Computed values

| Compound | Space group | Case | Functional | Remark | Result |
|---|---|---|---|---|---|
| Hg$_2$Zn$_2$SeTe$_3$ | P$\bar{4}$m2 | vanadium dopant on a Zn site, on 1 of 8 sublattice sites | r2SCAN meta-GGA | - | theoretical gap between filled and empty levels 0.000 eV |
| PbCdSn$_2$Se$_4$ | Pm | Ga$_\text{Sn}$ (site 2 of 2), on 1 of 8 sublattice sites | rVV10 | - | theoretical gap between filled and empty levels 0.000 eV |
| Mn2CoAl | F-43m | Re substituting for Co, 1 in 8 | r2SCAN meta-GGA | doubtful | theoretical gap between filled and empty levels 0.000 eV |
| tetragonal SrTiO$_3$ | - | F$_\text{O}$ (6-fold site), dopant: F, 16.7% | r2SCAN meta-GGA | - | theoretical gap between filled and empty levels 0.000 eV |
| GaTaO$_4$ | I4$_1$md | W$_\text{Ta}$, on 1 of 8 sublattice sites | RS-DDH | - | theoretical gap between filled and empty levels 2.310 eV; net spin moment of the cell 1 μB |
| Ta$_3$Nb$_2$V$_2$N$_7$ | P3m1 | - | SOGGA | - | theoretical gap between filled and empty levels 0.000 eV |
| ordered Sn$_{0.125}$Ge$_{0.125}$Si$_{0.75}$ | Pmm2 | C$_\text{Ge}$, on 1 of 4 sublattice sites | DFT-LDA | - | theoretical gap between filled and empty levels 0.000 eV |
| BaTiV2O8 | C2/m | neutral V-on-Ti antisite, 48-atom cell | HSE06 hybrid DFT | - | theoretical gap between filled and empty levels 2.691 eV; net spin moment of the cell 1 μB; largest spin moment on one atom 0.838 μB |
| Ti$_5$Pt$_4$NiGe$_5$ | Cm | neutral Va$_\text{Ti}$ (site 1 of 5), 45-site supercell | HSE06 hybrid DFT | - | theoretical gap between filled and empty levels 0.000 eV |
| h-WO$_3$ | P6/mmm | Hf$_\text{W}$, dopant: Hf, 11.1% | DSH | - | theoretical gap between filled and empty levels 0.000 eV |
| Y$_{11}$ScPd$_2$Ni$_2$ | P1 | two solute atoms near each other | HSE06 hybrid DFT | - | theoretical gap between filled and empty levels 0.000 eV |
| Hg$_5$ZnS$_3$Se$_3$ | P3m1 | P$_\text{Se}$ (site 1 of 3), on 1 of 9 sublattice sites | GAM | - | theoretical gap between filled and empty levels 0.000 eV |
| VB$_2$F$_8$ | C2/m | neutral Li$_\text{i}$, 33-site supercell | Hartree-Fock | - | theoretical gap between filled and empty levels 8.918 eV |
| SrB2MnO6 | R-3 | neutral Mn interstitial, 40-atom cell | DSH | - | theoretical gap between filled and empty levels 2.967 eV; net spin moment of the cell 19 μB; largest spin moment on one atom 4.356 μB |
| TaNbO$_5$ | Cc | neutral Va$_\text{O}$ (site 5 of 5), 28-site supercell | HSE06 hybrid DFT | - | theoretical gap between filled and empty levels 1.368 eV; largest spin moment on one atom 0.455 μB |
| TlSnCl$_3$ | P$\bar{1}$ | neutral Sn$_\text{i}$, 30-site supercell | rVV10 | - | theoretical gap between filled and empty levels 1.000 eV |
| ordered Sn$_{0.375}$Ge$_{0.375}$Si$_{0.25}$ | Pmm2 | Tl$_\text{Sn}$ (next to 4 Si), on 1 of 12 sublattice sites | HSE06 hybrid DFT | - | theoretical gap between filled and empty levels 0.000 eV |
| BaSrMg$_2$Bi$_4$ | I4mm | Pb$_\text{Bi}$ (site 2 of 3), on 1 of 20 sublattice sites | vdW-DF | - | theoretical gap between filled and empty levels 0.000 eV |
| MgZnSiO$_4$ | Cm | neutral Va$_\text{Si}$ (site 2 of 2), 28-site supercell | HSE06 hybrid DFT | - | theoretical gap between filled and empty levels 1.022 eV; net spin moment of the cell 4 μB; largest spin moment on one atom 1.477 μB |
| AgZn$_3$InS$_5$ | P1 | Bi$_\text{S}$ (site 2 of 10), on 1 of 20 sublattice sites | DFT (PBEsol) | - | theoretical gap between filled and empty levels 0.147 eV |
| RbAuTe | P6$_3$/mmc | - | HSE06 hybrid DFT | - | theoretical gap between filled and empty levels 0.046 eV |
| double perovskite Sr$_2$YTaO$_6$ | - | Ru$_\text{Ta}$, on 1 of 4 sublattice sites | DFT (PBEsol) | - | theoretical gap between filled and empty levels 0.896 eV |
| Mg3Zn4Se7 | R3m | Al substituting for Zn (site 3 of 4), 8.33% Al | PBEsol+D3 | - | theoretical gap between filled and empty levels 0.000 eV |
| YAgPd6O8 | Pm-3 | - | r²SCAN+D3(BJ) | - | theoretical gap between filled and empty levels 0.000 eV |